Calculated properties

amorphous Si3N4 with 4.3 NH2 and 4.3 NH per nm², MoOF4 adsorbed, 1.16 nm² cell by transition-state theory on HSE06-D3(BJ)//r2SCAN+rVV10 (remark: not checked against measurements; an electron probably moves on adsorption; one patch of a glass that a learned potential made; the slab has a lower form) -> k_B T² d ln k_des/dT for molecular desorption at 250 °C 1.49 eV, log10 of the molecular desorption rate constant in s⁻¹ at 150 °C -0.7, log10 of the molecular desorption rate constant in s⁻¹ at 250 °C 2.7, log10 of the molecular desorption rate constant in s⁻¹ at 350 °C 5.0, log10 of the molecular desorption rate constant in s⁻¹ at 450 °C 6.6